formula	case	theory	remark	0 K thermochemical limit for the reaction [eV]
the gas-phase ion-pair formation e⁻ + W(NMe2) → W⁺ + NMe2⁻ + e⁻	-	CCSD(T)//ωB97X-D3(BJ)	not checked against measurements	10.70
inelastic electron–C2F4 collision yielding the cation CF2⁺ and the anion CF2⁻ in the gas phase	parent molecule: tetrafluoroethylene	B2GP-PLYP-D3(BJ)//ωB97X-D3(BJ)	not checked against measurements	13.98
H-atom loss on electron ionization of gaseous As(O)H (products: AsO⁺ + H + 2 e⁻)	-	r2SCAN-D4//ωB97X-D3(BJ)	not checked against measurements	10.94
electron-induced dipolar dissociation of gaseous InCl(OH) into Cl⁻ and In(OH)⁺	-	PBE0-D3(BJ)//ωB97X-D3(BJ)	not checked against measurements	7.53
gas-phase dissociative ionization e⁻ + AlH2(OiPr) → AlH2 + OiPr⁺ (rearranged) + 2 e⁻	-	PBE0-D3(BJ)//ωB97X-D3(BJ)	not checked against measurements	10.38
gas-phase ion-pair formation e⁻ + GaH2Me → GaHMe⁺ + H⁻ + e⁻	-	r2SCAN-D4//ωB97X-D3(BJ)	not checked against measurements	9.17
gas-phase dissociative ionization e⁻ + GeMeF2 → GeMeF⁺ + F + 2 e⁻	-	r2SCAN-D4//ωB97X-D3(BJ)	not checked against measurements	12.94
gas-phase ion-pair formation e⁻ + Mo(EtCp)2H2 → Mo(EtCp)H2⁺ (rearranged) + EtCp⁻ + e⁻	-	B2GP-PLYP-D3(BJ)//ωB97X-D3(BJ)	not checked against measurements	10.11